Calculated properties

Calculations on OCCHCO adsorbed on Ru(10-11) with r2SCAN+rVV10//rev-vdW-DF2 (remark: the same calculation in rev-vdW-DF2 missed its lab check) yield a formation energy w.r.t. H2O(g) + CH4(g) + H2(g) of 2.92 eV.
Calculations on CH3CO adsorbed on Mo(111) with rev-vdW-DF2 (remark: this method missed its lab check) yield a formation energy w.r.t. CH4(g) + H2O(g) + H2(g) of 1.12 eV.